Calculated properties

MgZrO3 in C2/m
functional: DFT (PBE)
cell volume per atom: 13.2 Å^3/atom

Cd₃ZnSe₄ in P2₁, +1% uniaxial strain along [001]
functional: DFT (r2SCAN)
longest center-to-vertex distance in the Se coordination polyhedron: 2.683 Å
⟨ε⊥⟩: -0.356 %

ZnS (zinc sulphide) in P6₃/mmc
functional: DFT (PBEsol)
remark: doubtful: it includes the strain energy of another functional's geometry
energy difference ΔE with respect to the P3m1 phase: 290.4 meV/atom

SiGa in P6₃/mmc
functional: DFT (PBE)
density of electronic states g(E) within roughly 0.2 eV on either side of the Fermi level: 0.418 states/eV per atom
average vF: 12.08 10⁵ m/s